Q: What does DFT-PBEsol give for NaGaSi in P63/mmc, #194?
A: The enthalpy of formation is -0.1 eV atom⁻¹.

Q: What does MACE-MPA-0 (machine-learned potential) give for NbMo4 in I4/m, #87?
A: The enthalpy of formation is -0.1 eV atom⁻¹.

Task: estimate the DFT-PBEsol result for VNbO4 in P-421m, #113.
Answer: enthalpy of formation -2.6 eV atom⁻¹

Q: What does r²SCAN+SOC give for Ca2PtAu in P21/m, #11 (remark: doubtful: it includes the strain energy of another functional's geometry)?
A: The enthalpy of formation is -0.9 eV atom⁻¹.